compound, symmetry, functional, remark, energy of mixing from MgNi2O4 and ZnNi2O4 in the I41/a structure [meV/atom]
MgZnNi4O8, I-4, rSCAN, doubtful: the cell and its end members may not have kept one structure, -5.707